DFT results

| Crystal | Symmetry | Case | Method | Remark | Result |
|---|---|---|---|---|---|
| Bi2Sb2Se3Te3 | Pm | sheet, 2 layers | HSE06+D3(BJ) | - | computed band gap 0.57 eV |
| InAl3N3As | P3m1 | Sn substituting for In, under +3% of biaxial strain in the (0001) plane (on the ordered crystal's own axes), 1 in 4 | DFT-PBEsol | - | density of states within about 0.4 eV of the Fermi level 0.138 states/eV per atom |
| Hf2ZrMoPb2 | C2/m, no. 12 | neutral Pb antisite on the Hf site, supercell of 36 atoms | PW91 | - | density of states within about 0.4 eV of the Fermi level 0.625 states/eV per atom |
| GeSb2Se2Te2 | - | two-dimensional (2D) nanosheet | rVV10 | doubtful | ionization energy 5.98 eV |